La₂MgNiO₆ (space group No. 148), V_La | r2SCAN with HSE06 band edges (remark: further charges may be stable) | E(3-/2-) - E_VBM 1.03 eV | E_CBM - E(3-/2-) 1.65 eV
AgCuAl₂Se₄ (space group No. 121), Gd_Ag | DD-RSH-CAM (remark: 4f levels left out) | E(0/2+) - E_VBM 1.85 eV | E_CBM - E(0/2+) 0.51 eV
Ca₂CuZn₂P₃ (space group No. 194), C_P, Wyckoff position 4f (1/3, 2/3, 0.07) | HSE | E(1-/0) - E_VBM 0.02 eV | E_CBM - E(1-/0) 0.87 eV
anatase (TiO₂), V_Ti | r2SCAN with HSE06 band edges (remark: further charges may be stable) | E(3+/4+) - E_VBM 0.41 eV | E_CBM - E(3+/4+) 3.23 eV | E(0/3+) - E_VBM 1.02 eV | E_CBM - E(0/3+) 2.62 eV | E(4-/0) - E_VBM 1.65 eV | E_CBM - E(4-/0) 1.99 eV